DFT results

When the CH2CH/Ni(111) adsorption system is calculated with optB88-vdW//rev-vdW-DF2 (remark: the same calculation in rev-vdW-DF2 missed its lab check), the formation energy referenced to gas-phase CH4 and H2 is 1.88 eV. We ran r2SCAN+rVV10 on an M-phase (P21/c) ZrO2 (110) film with 16 layers of metal ions and vacuum on both sides (clean surface) (remark: this method missed its lab check) and found that its Δd_7,8/d_bulk (cation layers counted from the surface, average of both surfaces) is -0.3 % and its Δd_8,9/d_bulk (cation layers counted from the surface, average of both surfaces) is 0.2 %. We ran transition-state theory on ωB97M-V//r2SCAN+rVV10 on the reaction H* + H* → H2(g) (recombinative desorption) at the two atoms of one dimer (Si-H and Ge-H) on H/Si(001)-(2×1) (cell cross-section 2.36 nm² parallel to the surface) (remark: r2SCAN+rVV10 missed its lab check on barriers; a higher saddle may lie on the way; other bonds change too; the surface rearranged as it relaxed) and found that its base-10 logarithm of the barrier-crossing rate constant in s⁻¹ at 400 °C is -5.0, its base-10 logarithm of the barrier-crossing rate constant in s⁻¹ at 600 °C is -0.8, its base-10 logarithm of the barrier-crossing rate constant in s⁻¹ at 800 °C is 1.9 and its base-10 logarithm of the barrier-crossing rate constant in s⁻¹ at 1000 °C is 3.7. When a Ga atom (bonded to 5 O; 3.91 Å from the defect) at an O vacancy holding one H (charge +1; as H on metal; the missing O was bonded to 3 In; nearest metals In at 2.0 Å, In at 2.2 Å, In at 2.5 Å, Ga at 3.4 Å and In at 3.4 Å) in non-crystalline In-Ga oxide of metal composition In:Ga = 1:1 is calculated with HSE06 on r2SCAN geometries (remark: such values missed their lab check; a learned potential made the glass), the ⁷¹Ga quadrupolar coupling constant C_Q is 22.0 MHz. We ran DFT (r2SCAN) on an O atom (bonded to 4 In; 3.45 Å from the defect) at an O vacancy (charge 0; the missing O was bonded to 1 In, 1 Ga and 2 Zn; nearest metals Zn at 1.5 Å, Ga at 1.7 Å, In at 1.9 Å, Zn at 2.6 Å and Zn at 3.6 Å) in amorphous In-Ga-Zn-O (In:Ga:Zn = 2:1:2) (remark: such values missed their lab check; a learned potential made the glass) and found that its ¹⁷O quadrupole coupling constant (C_Q) is -2.49 MHz and its quadrupolar asymmetry is 0.72. We ran HSE06 on r2SCAN geometries on an H atom (of a hydroxyl; nearest O at 0.967 and 2.49 Å; its O has Ga at 1.85 Å (which has 4 O), In at 2.21 Å (5 O)) at interstitial H (charge +1; as a hydroxyl; nearest metals Ga at 2.5 Å, In at 2.7 Å, Zn at 3.0 Å, In at 3.2 Å and Ga at 3.6 Å) in a-InGaZnO4 cooled at a rate of 270 × 10¹² K/s (remark: such values missed their lab check, which had only other elements; a learned potential made the glass) and found that its electric quadrupole coupling constant C_Q of the ²H nucleus is 0.296 MHz and its quadrupolar asymmetry is 0.07. We ran r2SCAN+rVV10 on Ti(OiPr)4 adsorbed on bare cubic TaN(100), distorted (coverage 0.65 per nm², intact) (remark: the thin slab distorts; the surface is metastable, as it has a lower form) and found that its adsorbate net charge from Bader analysis is -1.03 e and its Φ(with adsorbate) − Φ(without adsorbate) is -0.90 eV. When Pd4La3 [R-3] (at the r2SCAN equilibrium geometry) is calculated with r2SCAN+SOC, the v_F (Fermi-surface average) is 3.23 ×10⁵ m/s. When Mo(N(CH3)2)4 adsorbed on Mo(110) precovered with 9.1 NH per nm² (1.75 nm² of surface per periodic cell) is calculated with RPBE//rev-vdW-DF2 (remark: the same calculation in rev-vdW-DF2 missed its lab check on clean surfaces; the layer rearranges into a higher form than its reference, and a lower one may exist; an adsorbed state may be short-lived), the adsorption energy difference from the bare surface (positive if weaker) is 3.24 eV. We ran transition-state theory on optB88-vdW//r2SCAN+rVV10 on the reaction O-H* + Mo(C6H6)2 → O-Mo(C6H6)(C6H6·H)* on amorphous SiO2 with 4.1 OH per nm² (1.45 nm² cell, gas at 10 Pa) (remark: r2SCAN+rVV10 missed its lab check on sticking probabilities; a lower path may exist; a structure isn't fully relaxed; one patch of a glass that a learned potential made; the product can fall back, so it assumes a further step that takes 1 s; the slab has a lower form) and found that its log10 of the net turnover frequency in s⁻¹ at 150 °C, neglecting competing reactions is 0.4, its log10 of the net turnover frequency in s⁻¹ at 250 °C, neglecting competing reactions is -2.0, its log10 of the net turnover frequency in s⁻¹ at 350 °C, neglecting competing reactions is -4.0 and its log10 of the net turnover frequency in s⁻¹ at 450 °C, neglecting competing reactions is -5.3. When nitrogen incorporated in place of oxygen in an amorphous Ga-Zn-O network (Ga-to-Zn ratio of 2 to 1) (O site, originally CN = 3 with r(O–Ga) = 1.86, 1.92, 2.02 Å) is calculated with DD-PBE0 (remark: a learned potential made the glass; not checked against measurements, and a related check on crystals missed; one site in one model), the ΔE_rxn of O vacancy filling (½N2 reference, charge 0 → -1, E_F = E_C, negative when favored) is -1.55 eV and the ΔE_rxn of O vacancy filling (½N2 reference, charge +2 → -1, E_F = E_C, negative when favored) is -3.01 eV. We ran r2SCAN ΔSCF on r2SCAN+rVV10 geometries on a C atom (bonded to H, N and C; one of 2 alike) of intact adsorbed pyridine on bare NiAl(110) surface (surface coverage 1.08 nm⁻²) (remark: not checked against measurements) and found that its core-level C 1s binding-energy shift (relative to C bonded to H, N and C in gaseous pyridine, after adding the adsorbate-free surface's work function) is -1.19 eV, its initial-state part of the C 1s shift (relative to C bonded to H, N and C in gaseous pyridine, after adding the adsorbate-free surface's work function) is 1.94 eV and its final-state (screening) part of the C 1s shift (relative to C bonded to H, N and C in gaseous pyridine, after adding the adsorbate-free surface's work function) is -3.13 eV. When a Ge atom (bonded to 2 Si at 2.41 to 2.53 Å and 1 Ge at 2.44 Å; 2.0 Å from the defect's centre; 5.8 Å into the Si0.75Ge0.25 from the interface) at a Si vacancy (charge 0; 4.8 Å into the Si0.75Ge0.25 from the interface) in a stack of film of SiO2 on (001) Si0.75Ge0.25 fully strained to Si is calculated with PBEsol ΔSCF on HSE06 geometries (remark: atoms' shifts narrowly missed their lab check; one small model of the interface; the alloy is an ordered stand-in), the ΔE_B(Ge 2p) relative to the same atom in the defect-free system is -0.11 eV, the Ge 2p chemical shift due to initial-state effects, relative to the same atom in the defect-free system is 0.08 eV and the final-state relaxation contribution to the Ge 2p BE shift vs. the same atom with no defect is -0.19 eV. We ran r2SCAN+rVV10 on WF6 adsorption on clean P6_3mc ZnO(10-10) (molecular adsorption, coverage 0.75 nm⁻²) (remark: not checked against measurements; a bond of the surface opens) and found that its binding energy to the surface (negative if bound) is -2.15 eV. We ran DD-r2SCAN on a substitutional lanthanum impurity at the hafnium site (La_Hf) in monoclinic hafnium dioxide (net spin moment: 2 μB for charge +1, 1 μB for charge 0) (remark: the same atoms are lower as another defect; the host also self-traps holes; from an extrapolated curve; such barriers missed their lab check, and real ones can be far lower) and found that its hole capture barrier E_b (classical, CCD, initial charge state q = 0) is 0.02 eV and its Marcus hole-capture barrier, q = 0 is 0.05 eV. When a surface N atom (bonded to H and 3 Al; donating an H bond to N; 1.8 Å below the surface's top heavy atom; one of 6 alike) of AlN(10-10) with one NH2 adsorbed at each top-layer Al site and one H at each top-layer N site is calculated with PBEsol ΔSCF on r2SCAN+rVV10 geometries (remark: its lab check passed, but had no case like this), the N 1s binding energy (referenced to the vacuum level, calibrated to one measured line) is 401.85 eV and the ΔE_B(N 1s) relative to the substrate line is 0.90 eV. When the gas-phase dissociative ionization e⁻ + Mo(NtBu)Cl2 → Mo(NtBu)Cl + Cl⁺ + 2 e⁻ is calculated with ωB97M-V//ωB97X-D3(BJ) (remark: not checked against measurements), the minimum energy thermochemically required for the reaction at 0 K is 17.22 eV. When the B step (close-packed, with a triangular microfacet) on the N-ended (111) surface of TiN [Fm-3m] (unreconstructed, one layer high, from the vicinal (553) surface with terraces 11.2 Å wide, lowest-energy edge termination in PBEsol at midway chemical potentials, whose least coordinated atom is N with 3 neighbours, with 0.67 fewer N atoms per period than the crystal and its terraces would have) is calculated with r2SCAN+rVV10 on rescaled PBEsol geometries (remark: this method missed its lab check; a single point with large forces left, so relaxing it would change the energy; the unreconstructed terrace may be unstable against steps), the ledge energy per edge period with μ at the mean of its pure-element bounds is -285 meV, the ledge energy per unit length at the centre of the chemical potential window set by the pure elements is -95.2 meV/Å, the step energy per repeat unit under Ti-rich conditions (Δμ_Ti = 0 relative to elemental Ti) is -1649 meV and the step energy per repeat unit under N-rich conditions (Δμ_N = 0 relative to elemental N) is 1079 meV. When the aqueous cleavage of the Ti-N bond of Ti(OH)3-NHTi(OH)3 (a cluster model of the oxidised surface of a nitride of Ti) by H2SO4 (3 further explicit waters, etchant at 1 mol/L, its parts already together, an alternative to the lowest path found, a path on which the metal first binds the new group) is calculated with r2SCAN-D4/SMD//B3LYP-D4 (remark: this method missed its lab check; the metal has fewer neighbors than in many solids, so may react far more easily than its film; the metal may hold too few waters; ωB97M-V's barriers on metals are below measured ones; forms with a further bridge, which can be much lower, were left out), the effective activation Gibbs energy at 25 °C (maximum rise above the lowest preceding minimum, reactants included) is 46.4 kJ mol⁻¹. We ran optB86b-vdW on r2SCAN geometries on molybdenum diffusing by the vacancy mechanism in TiB2 (titanium diboride) [P6/mmm] (on the Ti sublattice, in a pair with one Ti vacancy) (remark: not checked against measurements; may not be converged with the cell's size) and found that its E_b(solute–vacancy), with E_b > 0 for attraction is 0.51 eV. When a Ga atom (with a share of the trapped electrons; neighbours O at 1.90, 1.93, 2.05 and 2.19 Å; nearest metal Ga at 2.36 Å; 1.92 Å from the defect) at an O vacancy holding one H (charge -1; as H on metal; the missing O was bonded to 3 Ga; nearest metals Ga at 1.7 Å, Ga at 1.9 Å, Ga at 2.2 Å, Ga at 2.7 Å and Ga at 3.2 Å) in amorphous Ga2O3 is calculated with DFT (r2SCAN) (remark: such values missed their lab check; a learned potential made the glass; metals trap two of the electrons, and in HSE06 such forms are almost never as stable as charge +1), the ⁷¹Ga quadrupolar coupling constant C_Q is -29.4 MHz and the quadrupolar asymmetry is 0.63. When the gas-phase reaction Zr(NMe2)4(py) → Zr(NMe2)4 + pyridine (py: pyridine) is calculated with ωB97M(2)//PBE0-D3(BJ) (remark: not checked against measurements), the BDE at 298 K is 60.5 kJ mol⁻¹. We ran B2GP-PLYP-D3(BJ)//ωB97X-D3(BJ) on dissociative ionization of gaseous Rh(OAc)2 by electron impact to give Rh(OAc), rearranged OAc⁺ and 2 outgoing electrons (remark: not checked against measurements) and found that its minimum energy thermochemically required for the reaction at 0 K is 11.59 eV. When the first transition state in the aqueous cleavage of the Si-H bond of Si(SiH3)2F-H (a cluster model of silicon) by OH⁻ (3 further explicit waters, etchant at 1 mol/L, associative path; at this point: Si-O forms and 2 H transfers) is calculated with B3LYP-D4/C-PCM, the Si-H bond distance (bond to the leaving group) is 1.480 Å, the modulus of the imaginary frequency ω_i is 665 cm^-1, the d(Si–O) of the forming bond is 2.507 Å and the attack angle relative to the bond to the leaving group is 75 deg. We ran B3LYP-D4/C-PCM on the second intermediate in the aqueous cleavage of the Si-N bond of Si(NH2)(OH)2-NH2 (a cluster model of silicon nitride) by HF with H3O⁺ (3 further explicit waters, etchant at 1 mol/L, its parts already together, associative path; at this point: adduct) and found that its Si-N bond distance (bond to the leaving group) is 1.958 Å. We ran ωB97M-V//ωB97X-D3(BJ) on the gas-phase EI fragmentation pathway Ir(CO)2(NO) + e⁻ → [Ir(CO)(NO)]⁺ + CO + 2e⁻ (remark: not checked against measurements) and found that its minimum energy thermochemically required for the reaction at 0 K is 10.00 eV. We ran r2SCAN+rVV10 on the reaction [C2F3O2]* + Ru(tmm)(CO)3 → [C2F3O2]Ru(tmm)(CO)2* + CO (Ru(tmm)(CO)3 = tricarbonyl(trimethylenemethane)ruthenium) at a full inhibitor layer of CF3COOH (bound by CF3COOH → C2O2F3* + ½ H2; 6.3 per nm²) on Ru(0001) (clean surface) (cell footprint 1.57 nm²) (remark: a spectator ligand has slipped on or left its metal) and found that its reacting Ru···O separation at the transition state is 2.30 Å and its reacting Ru···C separation at the transition state is 2.97 Å. We ran r2SCAN + Boltzmann transport on MnP-type NiSi(010) with one adsorbed F atom per cell (114 Å² surface cell) (remark: this method missed its lab check on pure metals) and found that its complement of the specularity parameter, 1 - p (0 for specular scattering) is 0.566, its Δρ·d per surface, thick-film limit, averaged over current directions is 12.28 μΩ cm nm, its surface-scattering contribution to the resistivity–thickness product per surface, thick-film limit, current along [100] is 8.94 μΩ cm nm, its surface-scattering contribution to the resistivity–thickness product per surface, thick-film limit, current along [001] is 15.61 μΩ cm nm, its cross section for diffuse scattering per defect is 19.8 Å² and its defect-induced increase in the resistivity-thickness product, scaled to a defect density of 1 nm⁻² is 4.28 μΩ cm nm. When the Cu(100) surface carrying 3.9 adsorbed hydrogen atoms per nm², with no termination before adsorption (simulation cell with a 1.01 nm² cross-section parallel to the surface) is calculated with r2SCAN+rVV10 (remark: from a provisional projection), the mean ICOHP for H-Cu pairs where the added H binds to 4 Cu is -0.97 eV and the mean ICOBI per H–Cu bond, added H with 4 Cu neighbours is 0.12. When tricarbonyl(trimethylenemethane)ruthenium adsorbed on a full inhibitor layer of (dimethylamino)trimethylsilane (bound by SiMe3(NMe2) + H* → SiC3H9* + C2H7N; 2.0 per nm²), less one molecule per cell, on β-Si3N4(0001) with 6.0 × 10¹⁴ cm⁻² OH and 6.0 × 10¹⁴ cm⁻² NH (cell footprint 1.50 nm²) is calculated with transition-state theory on rev-vdW-DF2//r2SCAN+rVV10 (remark: not checked against measurements; the slab has a lower form; with estimated vibrations), the 150 °C rate constant for desorption as the intact molecule, as log10(k/s⁻¹) is 12.1. We ran transition-state theory on HSE06-D3(BJ)//r2SCAN+rVV10 on the reaction [C4H9S]* + MoCl5 → Cl* + [C4H9S]MoCl4 at a full inhibitor layer of butanethiol (bound by BuSH + OH* → C4H9S* + H2O; 4.1 per nm²) on amorphous WO3 with 4.1 OH per nm² (a model of tungsten's native oxide) (1.46 nm² cell, gas at 10 Pa) (remark: not checked against measurements; a structure isn't fully relaxed; one patch of a glass that a learned potential made; other bonds change too; with estimated vibrations) and found that its Arrhenius activation energy for product desorption into the gas phase at 400 °C is 0.94 eV and its log10 of the rate coefficient for desorption of the gaseous product in s⁻¹ at 400 °C is 12.0. When Si dangling bond with two Si and one O back bonds near the Si(001)/HfSiO4 interface (0.6 Å into the Si from interface 2, the lower (001) face of Si against HfSiO4, total charge 0, reaction: Si-H → bare Si + H in a nearby bond) is calculated with RPBE + transition-state theory with a kT/h prefactor (remark: one path at one site in one model; the products have a lower arrangement; the same calculation in HSE06 missed its lab check), the log10 of the reverse-reaction rate per second with zero-point vibrational energy correction, 125 °C is 7.7 and the log10 of the reverse-reaction rate per second with zero-point vibrational energy correction, 400 °C is 10.1.